Computed values

PBEsol on HSE06 geometries gives a defect pair of a beryllium-on-boron substitution and a beryllium-on-boron substitution in h-boron nitride (P6$_{3}$/mmc) (at the measured lattice, charge +1, spin 3/2, about C1 symmetry, nucleus: B with 3 N at 1.42 to 1.45 Å, 3.12 Å from the atom with the most spin) an isotropic ¹¹B hyperfine coupling a of -5.15 MHz, an axial ¹¹B hyperfine coupling b (A∥ = a + 2b) of -0.90 MHz, a quadrupole coupling eQVzz/h of ¹¹B of 3.52 MHz and a net spin on the atom (in its Voronoi cell) of 0.001 electrons.